| compound | symmetry | system | functional | Ru IS vs. Ru metal [mm/s] | Ru quadrupole coupling constant [mm/s] | Vzz at the Ru nucleus [×10²¹ V/m²] | asymmetry parameter of the electric field gradient at Ru |
|---|---|---|---|---|---|---|---|
| PaSc3Ru3 | R3m | 99Ru Mössbauer spectrum | DFT (r2SCAN) | -0.05 | 1.12 | 14.5 | 0.21 |
| intermetallic RuCuZn4 | Cmmm | 99Ru Mössbauer effect | DFT (r2SCAN) | -0.33 | 0.57 | 7.42 | 0.36 |
| Ru2SiB2 | I4/mmm | 99Ru Mössbauer effect | DFT (r2SCAN) | -0.20 | -0.23 | -2.97 | 0.00 |
| intermetallic La8RuRh2Pt | P2/m | 99Ru Mössbauer effect | DFT (r2SCAN) | 0.44 | -0.39 | -5.03 | 0.48 |